{"compound": "orthorhombic AgCu2PS4(010) on monoclinic HfO2(111)", "method": "r2SCAN+rVV10", "work of separation [J/m²]": 0.65, "shortest distance across [Å]": 2.01, "interface dipole [eV]": 0.22}
{"compound": "P21/c Ba3As14(010) on Amm2 BaTiO3(010)", "method": "r2SCAN+rVV10 with HSE06 band edges", "valence offset (film less substrate) [eV]": 1.99, "conduction offset (film less substrate) [eV]": 0.23}